NbCo2Sn (Pmma), neutral Nb vacancy (14-fold site), 32-atom cell by HSE03 -> mean density of states in a window of roughly ±0.4 eV centred on E_F 0.169 states/eV per atom, spin polarization near E_F 70.85 %, net μ_spin per cell 19 Bohr magnetons, largest local magnetic moment (spin contribution) 1.510 Bohr magnetons
Nb4GaC3 (#194), hafnium incorporated on the niobium sublattice (Hf_Nb) (3-fold site), 12.5% Hf-doped by hybrid DFT (HSE06) -> mean density of states in a window of roughly ±0.4 eV centred on E_F 0.207 states/eV per atom